Calculated properties

The point defect Bi_{Ga} in monoclinic gallium sesquioxide (charge +1, spin 1/2, on the Ga site with 6 O at a mean 2.00 Å, about Cs symmetry, nucleus: Bi with 6 O at 2.14 to 2.25 Å, part of the defect and with the most spin) was studied in PBEsol on HSE06 geometries (remark: the isotropic part lacks core polarization), where its A_iso(²⁰⁹Bi) equals 24191 MHz and its anisotropic ²⁰⁹Bi hyperfine constant b (A∥ = a + 2b) equals -4.21 MHz.